Au4Fr4S3Se (Imm2, orthorhombic) was studied in r2SCAN, where its electron effective mass equals 0.37 m_0. Within TM, NbRu2Ta (Imma, orthorhombic) is found to have a D(E) averaged from about 0.4 eV below to about 0.4 eV above E_F of 0.904 states/eV per atom and a mixing enthalpy with respect to Cmmm TaRu and Cmmm NbRu of 0.387 meV per atom. Within PET-OMat-S (machine-learned potential), InGa3PSb3 (P3m1) (+1% uniaxial strain along [0001]) is found to have a strain energy per atom of 0.724 meV per atom and an axial stress under uniaxial loading (tensile positive) of 0.784 GPa. AuNTi3 (P63/mmc, hexagonal) was studied in r2SCAN, where its V/N equals 14.0 Å^3/atom. Within HSE06+BSE, GaLiMg2S4 (I-42m, tetragonal) is found to have a refractive index n at 589 nm with electron-hole interaction of 2.248. Ga2Sb2Te5Se (Cm) was studied in HSE06+D3(BJ), where its V/N equals 30.3 Å^3/atom. Within HSE06, Al5As4P (I-4, tetragonal) is found to have a calculated band gap of 2.11 eV. Within rVV10, Cl8Ge2Ti (C2/m, monoclinic) is found to have an E_f of -1.34 eV per atom.